AM05 run on NaMnO2 (sodium manganese dioxide) [P-1], at 4.5 GPa finished: electron band mass = 1.30 mₑ